Simulation summary

According to DFT (PBEsol), Ni2P (Pnma) has a density of states within about 0.4 eV of the Fermi level of 0.605 states/eV per atom. At the DFT (PBEsol) level, TiMo2Co2Si3 (Cmcm, no. 63) (at 6 GPa) shows a density of states within about 0.4 eV of the Fermi level of 0.468 states/eV per atom.